DFT results

[r2SCAN+rVV10] KRhP2O7 (P21/c): B0 = 71 GPa
[DFT (r2SCAN)] Ca4In7RhO16 (Pm, No. 6): B0 = 153 GPa
[DFT (r2SCAN)] Ti4RuSe8 (P-3m1, No. 164): B0 = 70 GPa
[DFT (r2SCAN)] CsLi3Pt8Al16 (R-3m): B0 = 91 GPa